WVSe2S2, 2D form
functional: PW91
remark: doubtful: it includes the strain energy of another functional's geometry
mixing energy relative to isostructural WVS4 and WVSe4 sheets: -3.513 meV/atom